DFT results

Formula; Symmetry; Case; Theory; Remark; Electron affinity [eV]
LiLuTe₂; R3̄m; (112̄0) facet, 18.9 Å film; HSE06; -; 3.50
K₂SnBr₄; C2/m; (100) facet, 12.4 Å film; HSE06; -; 3.24
lithium zinc germanate (Li₂ZnGeO₄); Pmn2₁; (010) facet, 11.0 Å film; r2SCAN+rVV10; -; 2.48
vacancy-ordered double perovskite rubidium hexachlorozirconate; -; (111) facet, 5.8 Å film; r2SCAN+rVV10; -; 3.11
aluminium chloride (AlCl₃); -; aluminum-site zinc in a sheet, 1 in 8; HSE06; -; 8.35
ordered Mg₀.₅Zn₀.₅Se; Pna2₁; (100) facet, 10.6 Å film; HSE06; -; 3.39
Ca₅MgS₆; C2/m; (010) facet, 11.8 Å film; HSE06; -; 1.60
Ge2Te3; R-3m; (11-20) surface, 8.1 Å film; r2SCAN; doubtful: this method may have relaxed the cell to another structure than the given one; 4.38
AuAlClBr3; -; S substituting for Br (site 2 of 3) in a sheet, 1 in 18; HSE06; doubtful; 5.83
Al5As3Sb2; Imm2; (010) surface, 10.4 Å film; SCAN; -; 4.50
MgCd3S2Se2; R3m; (11-20) surface, 6.3 Å film; HSE03; -; 3.68
USeO₅; P2₁/m; free-standing 2D crystal, 1 layer; rVV10; -; 5.29